DFT results

| crystal | space group | system | theory | remark | result |
|---|---|---|---|---|---|
| tungsten impurity at the CSL Σ9 (221)[1-10] symmetric tilt boundary in fcc rhodium | - | one segregated atom for every 0.87 nm² of boundary | r2SCAN | not checked against measurements; the host has moments that may be an artifact | energy change on moving the solute from a substitutional site in bulk Rh to its most stable site on either fracture surface -0.37 eV |
| polar orthorhombic (Pca21) Hf0.5Zr0.5O2 with Gd on 3.12% of the cation sites and Ta on 3.12% of the cation sites | - | zero external stress, random alloy modelled by one Hf15Zr15GdTaO64 SQS | PBEsol | not checked against measurements | mean optical dielectric constant 5.34 |
| slab model of the orthorhombic Pca21 ZrO2 (001) surface (free-standing, 6 cation layers) | - | polar axis ∥ c, HF coverage of 1 per 27 Å² cell on each face, face signs from as-cut P | HSE06 on r2SCAN+rVV10 geometries | not checked against measurements; the film left that phase as it relaxed, and what it became depends on the search; rough, as the bare film leaves this phase | E_ads per HF on the clean slab (negative if exothermic) -2.465 eV |
| amorphous indium gallium oxide with an atomic In:Ga ratio of 1:1 | - | In atom (bonded to 5 O; 3.65 Å from the defect) at an O vacancy (charge +2; the missing O was bonded to 2 In and 1 Ga; nearest metals In at 2.2 Å, In at 2.2 Å, Ga at 2.3 Å, Ga at 3.5 Å and Ga at 3.5 Å) | LAK on r2SCAN geometries | such values missed their lab check, which had only other elements; a learned potential made the glass | ¹¹⁵In NMR quadrupolar coupling parameter C_Q -216 MHz |
| gaseous Ta(NtBu)H3 | - | name: (tert-butylimido)trihydridotantalum | ωB97M-V//ωB97X-D3(BJ) | - | nitrogen 2p content of the orbital vacated by vertical electron removal 52 %; tantalum 5d content of the orbital vacated by vertical electron removal 23 %; carbon 2p content of the orbital vacated by vertical electron removal 15 %; hydrogen 1s content of the orbital vacated by vertical electron removal 6 %; root-mean-square orbital radius r_rms of the electron removed by vertical ionization 1.7 Å |
| a-InGaZnO4 (cooling rate 3 K/ps) | - | In atom (neighbours O at 2.05, 2.09, 2.18, 2.24 and 2.25 Å; nearest metal In at 3.13 Å; 2.4 Å from the defect) at an O vacancy (charge +1; the missing O was bonded to 2 In and 1 Ga; nearest metals Ga at 1.7 Å, In at 1.9 Å, In at 2.4 Å, Zn at 3.2 Å and Zn at 3.3 Å) | HSE06 on r2SCAN geometries | a learned potential made the glass; this form is never the stable one in HSE06 | s-orbital spin population in the atom's PAW sphere -0.001 electrons; p-orbital spin population in the atom's PAW sphere -0.001 electrons; d component of the site-projected spin magnetisation (PAW sphere) 0.001 electrons |
| amorphous In-Zn oxide (In:Zn = 1:3) | - | O atom (bonded to 4 Zn; 3.83 Å from the defect) at interstitial H (charge -1; as H on metal; nearest metals Zn at 1.7 Å, Zn at 1.7 Å, Zn at 2.6 Å, Zn at 2.6 Å and Zn at 2.7 Å) | LAK on r2SCAN geometries | such values missed their lab check; a learned potential made the glass; usually not the lowest form at this charge | ¹⁷O NMR quadrupolar coupling parameter C_Q -2.32 MHz |
| CH3CHNCH3 on MnP-type RhSi(011), Si-terminated, in the b < a < c axis setting | - | - | r2SCAN+rVV10//rev-vdW-DF2 | the same calculation in rev-vdW-DF2 missed its lab check on binding energies | G_ads (harmonic), 10 Pa, 200 °C -0.46 eV; G_ads (harmonic), 10 Pa, 300 °C -0.20 eV; G_ads (harmonic), 10 Pa, 400 °C 0.05 eV |
| gaseous HfO2⁻ | - | doublet, anion of: hafnium dioxide | ωB97X-D3(BJ) | - | distance from central Hf to ligand O 1.820 Å; θ(O–Hf–O) 114 degrees |
| cuprite cuprous oxide | - | defect pair of a hydrogen interstitial and a hydrogen interstitial (H_i–H_i), most stable geometry for each charge state | r2SCAN | the supercell may bias an open shell's anisotropy; not checked against measurements | lowest eigenvalue of the elastic dipole tensor in charge state +1, with the Fermi level at the VBM (positive for lattice expansion) 7.9 eV; median eigenvalue of Pij for q = +1 and EF = Ev (positive = lattice expansion) 8.3 eV; largest principal elastic dipole component, q = +1, Fermi level referenced to and set at the VBM (positive sign for lattice dilation) 10.4 eV |
| amorphous multicomponent oxide with In, Ga and Zn cations in a mole ratio of 2:1:2 | - | Zn atom (neighbours O at 1.93, 1.99 and 2.17 Å; H at 1.60 Å; nearest metal Ga at 2.82 Å; 1.6 Å from the defect) at an O vacancy holding one H (charge -1; as H on metal; the missing O was bonded to 2 In, 1 Ga and 1 Zn; nearest metals Zn at 1.9 Å, In at 2.0 Å, In at 2.5 Å, Ga at 2.6 Å and Zn at 3.2 Å) | LAK ΔSCF on r2SCAN geometries | not checked against measurements; a learned potential made the glass; metals trap two of the electrons, and in HSE06 such forms are almost never as stable as charge +1; without the cell's charged background, about 0.2 eV higher per unit of positive charge | Zn 2p core-level shift (CLS) from the mean Zn binding energy in the pristine film 0.55 eV |
| diamond cubic Si | Fd-3m | interstitial Sc, charge +2, spin 1/2, about C3v symmetry, nucleus: Si with 4 Si at 2.33 to 2.35 Å, 4.82 Å from the atom with the most spin | DD-PBE0 on HSE06 geometries | - | ∫(ρ↑ − ρ↓) dV over the atom's Voronoi cell 0.002 electrons |
| bixbyite indium oxide | - | interstitial oxygen (O_i), charge -1, spin 1/2, about C1 symmetry, nucleus: In with 7 O at 2.15 to 2.33 Å, 2.15 Å from the atom with the most spin | r2SCAN on HSE06 geometries | this charge is never the stable one | quadrupolar coupling constant CQ of ¹¹⁵In 130 MHz; ∫(ρ↑ − ρ↓) dV over the atom's Voronoi cell -0.005 electrons |
| AlI3 adsorbed on Al-terminated θ-CuAl2(001) precovered with 15.7 Al per nm² | - | slab area 1.46 × 10⁻¹⁴ cm² per cell | rev-vdW-DF2 | an adsorbed state may be short-lived | minimum Al-Al bond length between adsorbate and surface 2.58 Å; shortest interfacial I–Al bond, adsorbate I to surface Al 2.82 Å; longest Al-I bond length in the adsorbate 2.72 Å |
| otherwise hydrogen-covered Si0.5Ge0.5(001)-(2×1) surface | - | reaction SiHCl3(g) → SiHCl2* + Cl* (dissociative adsorption) at the two atoms of one dimer (bare Si and bare Si), slab model with a 2.46 nm² lateral cell | transition-state theory on HSE06-D3(BJ)//r2SCAN+rVV10 | r2SCAN+rVV10 missed its lab check on barriers; one random arrangement of the alloy | log10 r (r in s⁻¹ per free site), from the gas phase at 1 Torr and 400 °C 3.1; log10 r (r in s⁻¹ per free site), from the gas phase at 1 Torr and 600 °C 2.7; log10 r (r in s⁻¹ per free site), from the gas phase at 1 Torr and 800 °C 2.5; log10 r (r in s⁻¹ per free site), from the gas phase at 1 Torr and 1000 °C 2.4; log₁₀ of the first-order rate constant for reaction from the adsorbed state, in s⁻¹, at 400 °C 10.0; log₁₀ of the first-order rate constant for reaction from the adsorbed state, in s⁻¹, at 600 °C 10.4 |
| the asymmetric 48.6° grain boundary (2 -5 0)/(-14 -1 8) (Σ87) in fluorite CoSi2 | - | - | LAK + Landauer transport | the same calculation in r2SCAN missed its lab check on pure metals' clean boundaries; without spin, though a magnetic state lies lower | specific resistance 2.91 fΩ m²; electron reflection coefficient R (mean), (2 -5 0) side incidence 69.5 %; electron reflection coefficient R (mean), (-14 -1 8) side incidence 70.0 %; Landauer conductance divided by cross-sectional area 0.2395 ×10¹⁵ S/m² |
| gas-phase reaction Pt(triaz)2 → Pt(triaz) + triaz | - | triaz: 1,3-diisopropyltriazenido | a collision-limit estimate on r2SCAN-D4//PBE0-D3(BJ) | not checked against measurements | maximum possible log10 k∞ at 200 °C, k∞ in s⁻¹ -23.5; maximum possible log10 k∞ at 300 °C, k∞ in s⁻¹ -15.4; maximum possible log10 k∞ at 400 °C, k∞ in s⁻¹ -9.8 |
| amorphous SiO2 with 4.1×10¹⁴ OH/cm² | - | reaction O-[C5H13O2Si]* + Hf(MeCp)2Me(OMe) → O-Hf(MeCp)2(OMe)* + [C5H13O2Si]Me (Hf(MeCp)2Me(OMe) = methoxo(methyl)bis(methylcyclopentadienyl)hafnium) at a full inhibitor layer of trimethoxy(propyl)silane (bound by Si(nPr)(OMe)3 + H* → SiC5H13O2* + CH4O; 2.8 per nm²), less one molecule per cell,, 1.45 nm² of surface per supercell | r2SCAN+rVV10 | a spectator ligand has slipped on or left its metal; an unconfirmed saddle; one patch of a glass that a learned potential made; the slab has a lower form | reacting Si···C separation at the transition state 1.87 Å; reacting Hf···O separation at the transition state 2.36 Å; reacting Si···O separation at the transition state 2.00 Å; reacting Hf···C separation at the transition state 2.81 Å |
| P42/nmc-phase ZrO2 with 12.5% Nb cation substitution compensated by vacancies on 3.12% of the cation sites | - | zero external stress, random alloy modelled by one Zr27Nb4O64 SQS | r2SCAN+rVV10 | not checked against measurements | shortest cell edge in the pseudocubic setting 5.060 Å; middle pseudocubic lattice parameter 5.075 Å; maximum pseudocubic lattice parameter 5.227 Å |
| an isolated pair of neutral Y and Pt atoms | - | lowest electronic state found, positive if the Pt end is positive | scalar-relativistic r2SCAN | - | dipole moment at a separation of 0.8 Å -4.79 D; dipole moment at a separation of 0.9 Å -4.78 D; dipole moment at a separation of 1 Å -5.06 D; dipole moment at a separation of 1.1 Å -5.42 D; dipole moment at a separation of 1.2 Å -5.70 D; dipole moment at a separation of 1.3 Å -5.86 D |
| Si4O5N2 on a Si(001) substrate | - | Si dangling bond (backed by three Si, a centre of the Pb family) near the interface, 0.9 Å into the Si from interface 1, total charge 0, reaction: Si-H → bare Si + H in a nearby bond | r2SCAN | one path at one site in one model; only H's modes are counted; the same calculation in HSE06 missed its lab check | ZPE correction to the forward barrier (H) -0.071 eV; zero-point energy of the transition state minus that of the reactant state, with deuterium -0.050 eV; zero-point energy correction to the reverse barrier for hydrogen -0.051 eV; zero-point contribution to the barrier of the back reaction with deuterium -0.036 eV; zero-point vibrational energy (ZPVE) correction to the energy of reaction, with H -0.020 eV; ΔE_ZPE (reaction, D) -0.014 eV |
| the reaction HCHO* → CH2* + O* on Ru(10-11) | - | - | harmonic transition-state theory on r2SCAN+rVV10//rev-vdW-DF2 | the same calculation in rev-vdW-DF2 missed its lab check on barriers | log10 of the forward rate constant in s⁻¹ at 200 °C 6.2; log10 of the forward rate constant in s⁻¹ at 300 °C 7.4; log10 of the forward rate constant in s⁻¹ at 400 °C 8.3; common logarithm of the rate constant of the back reaction in s⁻¹ per site, at 300 °C and unit coverages -1.9; log10 of the reaction probability per gas-surface collision at 300 °C 0.0 |
| clean W(110) | - | reaction Hf(NMe2)4 → C8H23HfN4* + H* (by C-H scission; Hf(NMe2)4 = tetrakis(dimethylamido)hafnium) at a full inhibitor layer of butylphosphonic acid (bound by BuPO3H2 → PC4H10O3* + ½ H2; 5.4 per nm²), less one molecule per cell,, 1.48 nm² surface unit cell, gas-phase pressure of 10 Pa | transition-state theory on optB88-vdW//r2SCAN+rVV10 | not checked against measurements; from a constrained structure, not a true saddle; the final products' energy is unknown; the reference layer relaxed to a lower form; with estimated vibrations | log10(r_net / s⁻¹) per site at 150 °C, competing reactions neglected -48.2; log10(r_net / s⁻¹) per site at 250 °C, competing reactions neglected -40.3; log10(r_net / s⁻¹) per site at 350 °C, competing reactions neglected -34.9 |
| reaction Ir(EtCp)(chd)* + O* → Ir(EtCp)* + cyclo[CH(O)CHCH2CH2CHCH]* on Ir(111) | - | chd: 1,3-cyclohexadiene | RPBE//rev-vdW-DF2 | this method puts whole depositions too far uphill | reaction energy for separately adsorbed reactants and products -1.87 eV |